| Crystal | Space group | System | Method | Remark | Result |
|---|---|---|---|---|---|
| Ta4WC2N3 | P3m1 | neutral C interstitial, 40-atom cell | r2SCAN | doubtful: the average over energy may be far from the value at the Fermi level itself, and can even change the other way | mean density of states in a window of roughly ±0.4 eV centred on E$_{F}$ 0.237 states/eV per atom |
| WAu$_{5}$ZnPd | Fmm2 | - | r2SCAN | - | mean density of states in a window of roughly ±0.4 eV centred on E$_{F}$ 0.557 states/eV per atom |
| Zn$_{2}$Ga$_{3}$Al$_{6}$ | R-3m | neutral aluminum monovacancy (next to 9 Al and 3 Zn), simulation box of 44 atoms | r2SCAN | - | mean density of states in a window of roughly ±0.4 eV centred on E$_{F}$ 0.354 states/eV per atom |
| Ba$_{2}$LaCo$_{2}$TaO$_{8}$ | P4/mmm | neutral oxygen monovacancy (next to 2 Co), simulation box of 28 atoms | r2SCAN | - | mean density of states in a window of roughly ±0.4 eV centred on E$_{F}$ 0.171 states/eV per atom; degree of spin polarisation around E$_{F}$ -62.19 %; total spin moment m$_{s}$ of the cell 9.698 μ_B; highest spin magnetic moment among all atomic sites 2.373 μ_B |
| PtPdTe$_{3}$S | - | nickel atom occupying a platinum lattice site in a sheet, 1 of 4 replaced | SCAN+rVV10 | - | mean density of states in a window of roughly ±0.4 eV centred on E$_{F}$ 0.405 states/eV per atom |
| As2BaCrCu | I-4m2 | neutral Cr antisite on the Cu site, 25-atom supercell | r2SCAN+rVV10 | - | mean density of states in a window of roughly ±0.4 eV centred on E$_{F}$ 0.398 states/eV per atom; degree of spin polarisation around E$_{F}$ 96.56 %; total spin moment m$_{s}$ of the cell 20 μ_B; highest spin magnetic moment among all atomic sites 3.371 μ_B |
| CaMg5Ga2 | Immm | Cd substituting for Ga, 1 in 6 | AM05 | - | mean density of states in a window of roughly ±0.4 eV centred on E$_{F}$ 0.354 states/eV per atom |
| HfIrCu$_{4}$ | F-43m | scandium atom occupying a hafnium lattice site, 1 of 4 replaced | r2SCAN | - | mean density of states in a window of roughly ±0.4 eV centred on E$_{F}$ 0.613 states/eV per atom |
| Ti2CoNiPt4Al4 | Cm | - | r2SCAN | doubtful: the average over energy may be far from the value at the Fermi level itself, and can even change the other way | mean density of states in a window of roughly ±0.4 eV centred on E$_{F}$ 0.649 states/eV per atom |
| Ba$_{2}$Sb$_{2}$O$_{7}$ | Cmcm | - | r2SCAN | - | mean density of states in a window of roughly ±0.4 eV centred on E$_{F}$ 0.279 states/eV per atom |
| LaCu$_{2}$GeSi | I4mm | neutral silicon monovacancy, simulation box of 25 atoms | HSE06 | - | mean density of states in a window of roughly ±0.4 eV centred on E$_{F}$ 0.250 states/eV per atom |
| TaTiV$_{3}$W | R3m | - | HSE12s | - | mean density of states in a window of roughly ±0.4 eV centred on E$_{F}$ 1.131 states/eV per atom; alloy formation enthalpy from the R-3m parent compounds Ta$_{2}$V$_{3}$W and Ti$_{2}$V$_{3}$W 3.094 meV atom⁻¹ |